Computed values

r²SCAN gives YRhCu2 (I4/mmm, no. 139) an interband part of Im ε(ω) at a photon energy of 3 eV of 15 and an interband part of Im ε(ω) at a photon energy of 5 eV of 11.